Compound, Symmetry, Method, Remark, Result
orthorhombic perovskite potassium calcium fluoride, -, r2SCAN, -, upper limit of the phonon spectrum 487 cm^-1; highest long-wavelength LO phonon frequency ωLO 487 cm^-1; average phonon frequency ⟨ω⟩ 209 cm^-1; Debye temperature from the mean lattice vibrational frequency 401 K; maximum phonon gap 24 cm^-1; zero-point energy 38.8 meV atom⁻¹
orthorhombic trinickel boride, Pnma, r2SCAN, -, "upper limit of the phonon spectrum 654 cm^-1; average phonon frequency ⟨ω⟩ 288 cm^-1; Debye temperature from the mean lattice vibrational frequency 552 K; maximum phonon gap 128 cm^-1; zero-point energy 53.5 meV atom⁻¹; constant-volume specific heat (Cv, 298 K) 0.446 kJ/(kg K)"
MgCd2ZnO4, Imma, r2SCAN, -, upper limit of the phonon spectrum 540 cm^-1; highest long-wavelength LO phonon frequency ωLO 540 cm^-1; average phonon frequency ⟨ω⟩ 271 cm^-1; Debye temperature from the mean lattice vibrational frequency 520 K; maximum phonon gap 0 cm^-1; zero-point energy 50.4 meV atom⁻¹
monoclinic C3CsN3Se3, C2/c, r2SCAN+rVV10, -, upper limit of the phonon spectrum 2194 cm^-1; highest long-wavelength LO phonon frequency ωLO 2194 cm^-1; average phonon frequency ⟨ω⟩ 404 cm^-1; Debye temperature from the mean lattice vibrational frequency 776 K; maximum phonon gap 1582 cm^-1; zero-point energy 75.2 meV atom⁻¹
beta-platinum dioxide, -, r2SCAN, -, upper limit of the phonon spectrum 736 cm^-1; highest long-wavelength LO phonon frequency ωLO 731 cm^-1; average phonon frequency ⟨ω⟩ 425 cm^-1; Debye temperature from the mean lattice vibrational frequency 815 K; maximum phonon gap 150 cm^-1; zero-point energy 79.0 meV atom⁻¹
trigonal CrCu2InO4, P-3m1, r2SCAN+U, -, "upper limit of the phonon spectrum 736 cm^-1; average phonon frequency ⟨ω⟩ 340 cm^-1; Debye temperature from the mean lattice vibrational frequency 653 K; maximum phonon gap 63 cm^-1; zero-point energy 63.3 meV atom⁻¹; constant-volume specific heat (Cv, 298 K) 0.433 kJ/(kg K)"
K2PbO3, Pnma, r2SCAN, -, upper limit of the phonon spectrum 618 cm^-1; highest long-wavelength LO phonon frequency ωLO 618 cm^-1; average phonon frequency ⟨ω⟩ 232 cm^-1; Debye temperature from the mean lattice vibrational frequency 445 K; maximum phonon gap 60 cm^-1; zero-point energy 43.2 meV atom⁻¹
rhombohedral O3ScV, R-3, r2SCAN+U, -, upper limit of the phonon spectrum 702 cm^-1; highest long-wavelength LO phonon frequency ωLO 679 cm^-1; average phonon frequency ⟨ω⟩ 367 cm^-1; Debye temperature from the mean lattice vibrational frequency 704 K; maximum phonon gap 0 cm^-1; zero-point energy 68.2 meV atom⁻¹
orthorhombic Ag2GeHgS2Te2, Fmm2, r2SCAN+rVV10, "has imaginary modes; may be too low, without LO-TO splitting", upper limit of the phonon spectrum 351 cm^-1
Y3ScS6, P21/m, r2SCAN, -, upper limit of the phonon spectrum 383 cm^-1; highest long-wavelength LO phonon frequency ωLO 383 cm^-1; average phonon frequency ⟨ω⟩ 205 cm^-1; Debye temperature from the mean lattice vibrational frequency 392 K; maximum phonon gap 0 cm^-1; zero-point energy 38.1 meV atom⁻¹
triclinic Cs2Ge2Hg3S8, P-1, r2SCAN+rVV10, -, upper limit of the phonon spectrum 407 cm^-1; highest long-wavelength LO phonon frequency ωLO 407 cm^-1; average phonon frequency ⟨ω⟩ 172 cm^-1; Debye temperature from the mean lattice vibrational frequency 329 K; maximum phonon gap 38 cm^-1; zero-point energy 31.9 meV atom⁻¹
monoclinic Ba6SSe2Te3, C2/m, r2SCAN+rVV10, -, upper limit of the phonon spectrum 192 cm^-1; highest long-wavelength LO phonon frequency ωLO 192 cm^-1; average phonon frequency ⟨ω⟩ 94 cm^-1; Debye temperature from the mean lattice vibrational frequency 181 K; maximum phonon gap 0 cm^-1; zero-point energy 17.6 meV atom⁻¹
monoclinic Al4BaSe7, Pc, r2SCAN+rVV10, -, upper limit of the phonon spectrum 440 cm^-1; highest long-wavelength LO phonon frequency ωLO 440 cm^-1; average phonon frequency ⟨ω⟩ 193 cm^-1; Debye temperature from the mean lattice vibrational frequency 370 K; maximum phonon gap 69 cm^-1; zero-point energy 35.9 meV atom⁻¹
Zn2NiSeO6, C2/c, r2SCAN+U, -, upper limit of the phonon spectrum 743 cm^-1; highest long-wavelength LO phonon frequency ωLO 743 cm^-1; average phonon frequency ⟨ω⟩ 382 cm^-1; Debye temperature from the mean lattice vibrational frequency 732 K; maximum phonon gap 31 cm^-1; zero-point energy 71.0 meV atom⁻¹
rhombohedral Cs2I6O18Ti, R-3, r2SCAN, -, "upper limit of the phonon spectrum 863 cm^-1; average phonon frequency ⟨ω⟩ 323 cm^-1; Debye temperature from the mean lattice vibrational frequency 620 K; maximum phonon gap 152 cm^-1; zero-point energy 60.1 meV atom⁻¹; constant-volume specific heat (Cv, 298 K) 0.388 kJ/(kg K)"
monoclinic K2O12Se4Zn3, C2/c, r2SCAN, -, upper limit of the phonon spectrum 828 cm^-1; highest long-wavelength LO phonon frequency ωLO 826 cm^-1; average phonon frequency ⟨ω⟩ 325 cm^-1; Debye temperature from the mean lattice vibrational frequency 624 K; maximum phonon gap 159 cm^-1; zero-point energy 60.5 meV atom⁻¹
Ca2Mg5Si8O22(OH)2, C2/m, r2SCAN, -, "upper limit of the phonon spectrum 3839 cm^-1; average phonon frequency ⟨ω⟩ 551 cm^-1; Debye temperature from the mean lattice vibrational frequency 1056 K; maximum phonon gap 2676 cm^-1; zero-point energy 102.4 meV atom⁻¹; constant-volume specific heat (Cv, 298 K) 0.799 kJ/(kg K)"
BaAlF6, Fm-3m, r2SCAN, "has imaginary modes; may be too low, without LO-TO splitting", upper limit of the phonon spectrum 600 cm^-1
wolframite InTaO4, P2/c, r2SCAN, -, "upper limit of the phonon spectrum 823 cm^-1; average phonon frequency ⟨ω⟩ 366 cm^-1; Debye temperature from the mean lattice vibrational frequency 702 K; maximum phonon gap 0 cm^-1; zero-point energy 68.1 meV atom⁻¹; constant-volume specific heat (Cv, 298 K) 0.314 kJ/(kg K)"
Nb2NiSe2S4, C2/m, r2SCAN+rVV10, -, "upper limit of the phonon spectrum 397 cm^-1; average phonon frequency ⟨ω⟩ 227 cm^-1; Debye temperature from the mean lattice vibrational frequency 435 K; maximum phonon gap 0 cm^-1; zero-point energy 42.2 meV atom⁻¹; constant-volume specific heat (Cv, 298 K) 0.378 kJ/(kg K)"
monoclinic C6H4Br2, P2_1/c, r2SCAN+rVV10, -, "upper limit of the phonon spectrum 3191 cm^-1; average phonon frequency ⟨ω⟩ 983 cm^-1; Debye temperature from the mean lattice vibrational frequency 1885 K; maximum phonon gap 1575 cm^-1; zero-point energy 182.7 meV atom⁻¹; constant-volume specific heat (Cv, 298 K) 0.560 kJ/(kg K)"
tetragonal ordered Ba0.5Sr0.5F2, P4/mmm, r2SCAN, -, upper limit of the phonon spectrum 365 cm^-1; highest long-wavelength LO phonon frequency ωLO 365 cm^-1; average phonon frequency ⟨ω⟩ 197 cm^-1; Debye temperature from the mean lattice vibrational frequency 377 K; maximum phonon gap 19 cm^-1; zero-point energy 36.6 meV atom⁻¹
monoclinic technetium trichloride, C2/m, r2SCAN+rVV10, "may be too low, without LO-TO splitting", upper limit of the phonon spectrum 391 cm^-1
rhombohedral RbSe2Tb, R-3m, r2SCAN+rVV10, -, upper limit of the phonon spectrum 203 cm^-1; highest long-wavelength LO phonon frequency ωLO 203 cm^-1; average phonon frequency ⟨ω⟩ 113 cm^-1; Debye temperature from the mean lattice vibrational frequency 216 K; maximum phonon gap 0 cm^-1; zero-point energy 21.0 meV atom⁻¹
orthorhombic F5FeK2, Pnma, r2SCAN+U, -, upper limit of the phonon spectrum 578 cm^-1; highest long-wavelength LO phonon frequency ωLO 578 cm^-1; average phonon frequency ⟨ω⟩ 230 cm^-1; Debye temperature from the mean lattice vibrational frequency 440 K; maximum phonon gap 78 cm^-1; zero-point energy 42.7 meV atom⁻¹
monoclinic F7ScSn, P2_1/c, r2SCAN, -, "upper limit of the phonon spectrum 671 cm^-1; average phonon frequency ⟨ω⟩ 297 cm^-1; Debye temperature from the mean lattice vibrational frequency 570 K; maximum phonon gap 14 cm^-1; zero-point energy 55.3 meV atom⁻¹; constant-volume specific heat (Cv, 298 K) 0.623 kJ/(kg K)"
triclinic BF3Na2O4S, P-1, r2SCAN, -, upper limit of the phonon spectrum 1291 cm^-1; highest long-wavelength LO phonon frequency ωLO 1291 cm^-1; average phonon frequency ⟨ω⟩ 465 cm^-1; Debye temperature from the mean lattice vibrational frequency 893 K; maximum phonon gap 179 cm^-1; zero-point energy 86.5 meV atom⁻¹
rhombohedral CaSb2Te4, R-3m, r2SCAN+rVV10, -, upper limit of the phonon spectrum 226 cm^-1; highest long-wavelength LO phonon frequency ωLO 226 cm^-1; average phonon frequency ⟨ω⟩ 101 cm^-1; Debye temperature from the mean lattice vibrational frequency 194 K; maximum phonon gap 0 cm^-1; zero-point energy 18.8 meV atom⁻¹
Ba3Rh2HfO9, P-3m1, r2SCAN, "may be too low, without LO-TO splitting", upper limit of the phonon spectrum 776 cm^-1
orthorhombic O10P2Ti2Zn, Fdd2, r2SCAN, -, upper limit of the phonon spectrum 1225 cm^-1; highest long-wavelength LO phonon frequency ωLO 1225 cm^-1; average phonon frequency ⟨ω⟩ 467 cm^-1; Debye temperature from the mean lattice vibrational frequency 897 K; maximum phonon gap 42 cm^-1; zero-point energy 86.9 meV atom⁻¹
tetragonal AlCu2InSe4, I-42m, r2SCAN, -, upper limit of the phonon spectrum 379 cm^-1; highest long-wavelength LO phonon frequency ωLO 379 cm^-1; average phonon frequency ⟨ω⟩ 161 cm^-1; Debye temperature from the mean lattice vibrational frequency 308 K; maximum phonon gap 105 cm^-1; zero-point energy 29.9 meV atom⁻¹
Ba2SrBi2, P-3m1, r2SCAN+rVV10, -, upper limit of the phonon spectrum 119 cm^-1; highest long-wavelength LO phonon frequency ωLO 119 cm^-1; average phonon frequency ⟨ω⟩ 72 cm^-1; Debye temperature from the mean lattice vibrational frequency 139 K; maximum phonon gap 0 cm^-1; zero-point energy 13.5 meV atom⁻¹